Relaxed structures from a DFT study of these cases:
- a (110) superlattice of perovskite SrTiO3 and CaTiO3; 2 and 2 cation planes in turn, stress-free
- perovskite CaTiO3; stress-free

They can include metastable forms, forms that only their symmetry keeps from distorting, and reference structures, such as a clean host or a free molecule. Many lattices were held, and may come from another functional. Learned potentials proposed many of the starting structures, and made any amorphous part.

A crystal, started in the perovskite structure (CaSrTi2O6), relaxed in r2SCAN+rVV10 with the lattice free:
{"group": "P-1", "cell": {"a": 7.729, "b": 10.891, "c": 10.898, "alpha": 89.86, "beta": 89.95, "gamma": 89.85}, "sites": [["Ca", "2i", 0.0103, 0.1342, 0.3851], ["Ca", "2i", 0.0232, 0.8804, 0.1305], ["Ca", "2i", 0.4796, 0.8681, 0.6191], ["Ca", "2i", 0.4845, 0.1186, 0.8646], ["O", "2i", 0.0001, 0.8805, 0.9105], ["O", "2i", 0.0017, 0.3652, 0.3959], ["O", "2i", 0.0018, 0.3455, 0.875], ["O", "2i", 0.0032, 0.1507, 0.6202], ["O", "2i", 0.2014, 0.0138, 0.266], ["O", "2i", 0.2209, 0.9802, 0.5222], ["O", "2i", 0.2215, 0.0239, 0.7759], ["O", "2i", 0.2226, 0.7704, 0.7342], ["O", "2i", 0.2272, 0.2594, 0.2371], ["O", "2i", 0.2285, 0.5111, 0.7582], ["O", "2i", 0.2294, 0.4882, 0.009], ["O", "2i", 0.2319, 0.5095, 0.259], ["O", "2i", 0.262, 0.4894, 0.509], ["O", "2i", 0.2705, 0.7366, 0.984], ["O", "2i", 0.2736, 0.7683, 0.2349], ["O", "2i", 0.2782, 0.2617, 0.7363], ["O", "2i", 0.2783, 0.7413, 0.4878], ["O", "2i", 0.279, 0.2294, 0.4841], ["O", "2i", 0.2852, 0.2339, 0.9884], ["O", "2i", 0.2889, 0.9794, 0.0222], ["O", "2i", 0.4967, 0.9114, 0.3709], ["O", "2i", 0.4984, 0.6054, 0.1259], ["O", "2i", 0.4984, 0.6281, 0.6435], ["O", "2i", 0.4999, 0.8826, 0.8383], ["Sr", "2i", 0.003, 0.3795, 0.6285], ["Sr", "2i", 0.0053, 0.6302, 0.8789], ["Sr", "2i", 0.4924, 0.3726, 0.1232], ["Sr", "2i", 0.4961, 0.619, 0.3722], ["Ti", "2i", 0.2428, 0.8801, 0.8765], ["Ti", "2i", 0.2431, 0.1227, 0.6262], ["Ti", "2i", 0.2467, 0.628, 0.6248], ["Ti", "2i", 0.2476, 0.3698, 0.8753], ["Ti", "2i", 0.252, 0.3709, 0.3735], ["Ti", "2i", 0.2543, 0.8801, 0.3751], ["Ti", "2i", 0.2554, 0.6284, 0.1226], ["Ti", "2i", 0.2582, 0.1204, 0.1267]]}

A crystal, started in the perovskite structure (CaSrTi2O6), relaxed in LDA with the lattice free:
{"group": "P-1", "cell": {"a": 7.641, "b": 10.774, "c": 10.779, "alpha": 89.82, "beta": 89.88, "gamma": 89.76}, "sites": [["Ca", "2i", 0.0123, 0.1356, 0.3871], ["Ca", "2i", 0.0265, 0.8815, 0.1308], ["Ca", "2i", 0.4765, 0.8672, 0.6182], ["Ca", "2i", 0.4833, 0.117, 0.8625], ["O", "2i", 0.0013, 0.1194, 0.0873], ["O", "2i", 0.0015, 0.3422, 0.8748], ["O", "2i", 0.0022, 0.3644, 0.3983], ["O", "2i", 0.0026, 0.153, 0.6194], ["O", "2i", 0.1979, 0.0145, 0.2666], ["O", "2i", 0.2189, 0.9785, 0.5237], ["O", "2i", 0.2195, 0.0264, 0.7781], ["O", "2i", 0.2196, 0.7721, 0.7325], ["O", "2i", 0.2258, 0.5116, 0.7589], ["O", "2i", 0.2263, 0.2602, 0.2357], ["O", "2i", 0.2263, 0.487, 0.0099], ["O", "2i", 0.2301, 0.5104, 0.2596], ["O", "2i", 0.2637, 0.4885, 0.5097], ["O", "2i", 0.2706, 0.7349, 0.9818], ["O", "2i", 0.2764, 0.7697, 0.2337], ["O", "2i", 0.2807, 0.2629, 0.7348], ["O", "2i", 0.2812, 0.2277, 0.4825], ["O", "2i", 0.2817, 0.7405, 0.4869], ["O", "2i", 0.2893, 0.2329, 0.9876], ["O", "2i", 0.2907, 0.9773, 0.024], ["O", "2i", 0.4976, 0.9142, 0.3705], ["O", "2i", 0.498, 0.6281, 0.6458], ["O", "2i", 0.4982, 0.8835, 0.836], ["O", "2i", 0.4986, 0.6029, 0.1256], ["Sr", "2i", 0.0052, 0.3803, 0.6292], ["Sr", "2i", 0.0067, 0.6316, 0.8796], ["Sr", "2i", 0.4897, 0.3719, 0.1225], ["Sr", "2i", 0.4945, 0.6173, 0.3709], ["Ti", "2i", 0.2446, 0.1224, 0.6266], ["Ti", "2i", 0.2452, 0.8802, 0.8763], ["Ti", "2i", 0.2465, 0.6285, 0.6248], ["Ti", "2i", 0.2485, 0.3699, 0.8753], ["Ti", "2i", 0.2522, 0.3704, 0.374], ["Ti", "2i", 0.2532, 0.8803, 0.3751], ["Ti", "2i", 0.254, 0.6284, 0.1227], ["Ti", "2i", 0.2558, 0.1204, 0.126]]}

A crystal, started in the perovskite structure (8 Ca, 48 O, 8 Sr and 16 Ti atoms), relaxed in PBEsol with the lattice free:
80
Lattice="-0.0051 -0.0154 7.7224 7.6781 7.6987 -0.0205 -7.6821 7.7027 -0.0103" pbc="T T T"
O 1.686 1.781 0
Sr -0.091 3.774 0.021
O 2.178 6.036 -0.002
Sr 7.611 7.663 0.057
Ca -0.044 11.407 0.107
Ca -0.072 7.599 0.157
O -2.326 11.571 1.574
O -0.098 13.263 1.589
O 2.114 3.882 1.726
O -0.043 5.615 1.671
O 3.736 9.335 1.668
O -3.89 9.394 1.743
O 2.059 11.539 1.663
O -2.147 3.844 1.809
Ti 1.898 1.931 1.882
Ti 5.674 5.732 1.941
Ti -1.959 5.797 1.943
Ti 1.896 5.817 1.879
Ti 5.669 9.581 1.892
Ti 1.812 13.436 1.923
Ti 1.825 9.623 1.966
Ti -1.961 9.682 1.979
O -0.064 2.082 2.064
O -3.887 5.935 2.087
O -6.001 7.685 2.082
O -1.701 7.745 2.125
O 1.515 7.723 2.131
O 5.879 7.67 2.066
O -0.084 10.033 2.13
O 3.755 6.014 2.282
Ca 3.765 3.936 3.668
Sr -3.896 3.917 3.82
Sr -3.898 7.777 3.794
Ca 3.761 7.856 3.759
O 5.443 9.718 3.809
O 2.1 9.793 3.806
O -2.235 9.953 3.827
O -1.746 13.155 3.793
O 1.609 13.237 3.804
O 2.09 2.164 3.861
Sr -0.074 3.78 3.881
O 1.603 5.613 3.862
O -1.74 5.684 3.851
Ca -0.06 7.534 3.926
Sr 7.597 7.622 3.892
Ca -0.077 11.46 4.051
O -0.054 9.389 5.368
O 3.788 5.376 5.53
O 2.182 7.681 5.537
O 5.399 7.668 5.528
O -0.091 1.773 5.6
O -3.919 5.623 5.62
O -5.659 7.727 5.598
O -2.175 7.727 5.58
Ti 1.882 5.777 5.722
Ti 5.665 9.592 5.743
Ti 1.896 1.953 5.765
Ti 5.657 5.733 5.811
Ti -1.964 5.814 5.796
Ti -1.939 9.639 5.845
Ti 1.809 9.576 5.809
Ti 1.81 13.461 5.806
O -1.833 3.864 5.872
O 1.577 11.525 5.95
O -0.096 13.724 5.9
O 1.645 3.865 5.999
O -0.036 6.068 6
O 3.739 9.792 5.992
O -1.64 11.536 6.048
O -3.875 9.847 6.056
Ca 3.778 7.795 7.546
Ca 3.725 3.986 7.594
Sr -3.906 7.733 7.636
Sr -3.882 3.922 7.674
O -5.661 5.931 7.687
O -2.125 5.946 7.711
O 5.344 5.996 7.663
O -1.635 9.389 7.692
O 1.521 9.362 7.668
O 5.817 9.442 7.673
